Calculated properties

According to r2SCAN+U+rVV10, CsZnTiCl6 [C2] has a ⟨V_Bader⟩(Cs) of 38.6 Å³, a ⟨V_Bader⟩(Zn) of 10.2 Å³, a ⟨V_Bader⟩(Ti) of 9.5 Å³ and a ⟨V_Bader⟩(Cl) of 30.7 Å³.